GaInN₂ (space group P3m1, #156), uniaxial [0001] strain of -1.2% by DFT-PBEsol (remark: without LO-TO splitting) -> top zone-centre optical mode 653 cm^-1
Zn3Ga (space group Immm), -1% biaxial strain in the (001) plane by MACE-MPA-0 (machine-learned potential) -> strain-induced change in total energy 0.745 meV atom⁻¹, half-trace of the in-plane stress tensor (compression negative) -0.764 GPa